DFT results

Within r2SCAN, SrSn<sub>2</sub>Sb<sub>2</sub> in R-3m, #166 is found to have a density of 5.75 g/cm³, a cohesive energy of 3.16 eV/atom and a states at Fermi level of 0.023 per eV per atom.
Ca<sub>3</sub>Co<sub>5</sub>O<sub>10</sub> in P-1, #2 was studied in r2SCAN+U, where its density equals 4.91 g/cm³ and its energy above competing phases equals 55 meV/atom.
beryllium molybdate (BeMoO<sub>4</sub>) in C222<sub>1</sub>, #20 was studied in r2SCAN+U, where its density equals 2.43 g/cm³ and its energy above competing phases equals 16 meV/atom.
Within r2SCAN+D4, NbIBr3 in P-1 is found to have a density of 4.81 g/cm³ and an energy above competing phases of 27 meV/atom.
Within r2SCAN, La2MgTiO6 in R-3 is found to have a density of 6.10 g/cm³, an energy above competing phases of 6 meV/atom and a cohesive energy of 6.69 eV/atom.
Within PBE, ScBeAl in R-3m is found to have a density of 2.86 g/cm³, an energy above competing phases of 88 meV/atom, a cohesive energy of 4.03 eV/atom and a states at Fermi level of 0.73 per eV per atom.
Within r2SCAN+rVV10, ordered Cs<sub>0.5</sub>Rb<sub>0.5</sub>Br in P4/mmm, #123 is found to have a density of 4.33 g/cm³, an energy above competing phases of 4 meV/atom and a cohesive energy of 3.16 eV/atom.
CsLa<sub>2</sub>CuS<sub>4</sub> in C2/m, #12 was studied in r2SCAN+rVV10, where its density equals 4.40 g/cm³, its energy above competing phases equals 102 meV/atom and its cohesive energy equals 5.07 eV/atom.
Within r2SCAN, PbFCl-type lanthanum sulfofluoride is found to have a density of 5.51 g/cm³, an energy above competing phases of -57 meV/atom and a cohesive energy of 6.05 eV/atom. Measurements on it find a density of 5.54 g/cm³ (tetragonal PbFCl type, X-ray density).
HgB<sub>2</sub>S<sub>4</sub> in R-3, #148 was studied in r2SCAN+rVV10, where its density equals 3.45 g/cm³, its energy above competing phases equals 3 meV/atom and its cohesive energy equals 4.07 eV/atom.
Cs<sub>2</sub>Co<sub>2</sub>O<sub>5</sub> in Cmc2<sub>1</sub>, #36 was studied in r2SCAN+U, where its density equals 4.38 g/cm³ and its energy above competing phases equals 87 meV/atom.
Within r2SCAN, YBC in Cmcm is found to have a density of 4.76 g/cm³, an energy above competing phases of 55 meV/atom, a cohesive energy of 6.53 eV/atom and a states at Fermi level of 0.19 per eV per atom.